DFT results

* Ti3Mo4C7 [R-3m]: r²SCAN density 7.14 g/cm³, energy above competing phases 6 meV/atom, cohesive energy 6.98 eV/atom, states at Fermi level 0.17 per eV per atom
* Hg2TeF5 [Cm]: r2SCAN+rVV10 formation energy -1.8 eV per atom
* ScVC2 [Pnma]: r²SCAN bulk modulus 210 GPa
* SrThAsP(10-17) surface [R3m]: r2SCAN+rVV10 surface energy 1.0 J/m²